Calculated properties

r²SCAN ΔSCF on r²SCAN+rVV10 geometries predicts that an S atom (in F4S, which has no bond to the surface; bonded to 4 F) of reacted SF6 (split into F4S (with no bond to the surface) and 2 × F (on Si)) on (2×1)-reconstructed Si(100) surface with one Si–NH₂ and one Si–H per dimer, all Si–NH₂ on the same side of the row (adsorbed at a surface density of 0.85 × 10¹⁴ per cm²) (remark: not checked against measurements; other products may be lower) has an initial-state part of the S 2p3/2 shift (relative to S bonded to 6 F in gaseous SF6) of -3.96 eV.